Simulation summary

Within PBE0-D3(BJ) on r²SCAN+rVV10 geometries, one CH4 molecule in densified a-SiO2 (diffusion bottleneck of a single cell, in an Si10O10 ring, centered 2.04 Å from the closest atom of the guest-free glass, closest contact d(H–O) = 2.18 Å) (remark: not checked against measurements; the glass is a bond-switching model) is found to have a barrier to permeation (highest point of the easiest path through the glass, relative to the free gas) of 1.99 eV and a barrier to diffusion (highest point of the easiest path through the glass, relative to the lowest site) of 2.19 eV.